Computed values

Calculations on AgAuCsRb in F-43m with PBE-1/2 yield a PBE-1/2 band gap of 1.28 eV.